Simulation summary

## B out-diffusion at Si-terminated CoSi2(111), 2.0 B atoms/nm², from the lowest-energy site at a depth of 2.58–5.16 Å to the lowest-energy site within 2.58 Å below the surface
r2SCAN+rVV10 + harmonic transition-state theory on rescaled rev-vdW-DF2 geometries and vibrations results
remark: not checked against measurements; the thin clean slab is slightly more stable with its upper planes slid
log10 of the rate constant in s⁻¹ (200 °C): 8.0
log10 of the rate constant in s⁻¹ (300 °C): 8.9
log10 of the rate constant in s⁻¹ (400 °C): 9.6

## an extra Ti atom in amorphous Cu50Ta50, relaxed from the largest voids, mean over sites
PBEsol on r2SCAN geometries results
remark: not checked against measurements; a learned potential made the glass; some hops end in hardly any well
solution energy at the easiest hop's saddle (against bulk Ti): 1.76 eV

## Hf0.5Zr0.5O2 in the tetragonal P42/nmc structure with Mg replacing 3.12% of the cations, charge-balanced by vacancies on 1.56% of the O sites, in-plane cell vectors of the polar phase's (111) plane scaled by -3% biaxial strain, own orientation of lowest energy, one special quasi-random Zr16Hf15MgO63 cell
r2SCAN+rVV10 results
remark: this method missed its lab check; the tetragonal cell is distorted, and is tetragonal only on average
energy relative to the polar Pca21 film: -18.7 meV per formula unit

## c-boron nitride, zinc incorporated on the boron sublattice, defects of charge -1 at 1 × 10²⁰ cm⁻³, no scattering by free electrons or holes
HSE06 (partly with r2SCAN force constants) + T-matrix and Boltzmann transport results
remark: the same calculation in r2SCAN missed its lab check on dopants that give free carriers; the defect's scattering is probably a little low
reduction of the lattice thermal conductivity at 300 K: 59 %
added thermal resistivity at 300 K: 1.6 m K/kW

## pristine Mo(110) surface, reaction SiCl4 → SiCl3* + Cl* (dissociative adsorption), 1.12 nm² simulation cell
RPBE//r2SCAN+rVV10 results
remark: r2SCAN+rVV10 missed its lab check on barriers
activation barrier (from the adsorbed state): 0.12 eV
transition-state energy (relative to the separated reactants): 0.66 eV
overall barrier (largest rise from any state to a later one): 0.66 eV

## sphalerite zinc monoselenide, C substitutional on Zn (CZn), each chemical potential set to the energy per atom of the pure element
rev-vdW-DF2 with HSE06 band edges results
remark: not checked against measurements
formation energy with Fermi level in mid gap: 6.02 eV
most stable charge with Fermi level in mid gap: 0.00 e

## SiH2Br2* dissociation into SiHBr2* and H* on the Si-terminated C49-TiSi2(021) surface (a < c < b)
rev-vdW-DF2 results
remark: DFT didn't follow the whole path
Si-H distance in the transition state (breaking bond): 1.54 Å
magnitude of the transition state's imaginary frequency (rigid slab): 19 cm-1
net Bader charge on the adsorbate in the transition state: -0.12 e
zero-point correction to the forward barrier: -0.03 eV

## the gas-phase dissociation InBr3(NHMe2) → InBr2(NHMe2) + Br
PBE0-D3(BJ)//ωB97X-D3(BJ) results
remark: not checked against measurements
bond dissociation energy at 0 K: 3.48 eV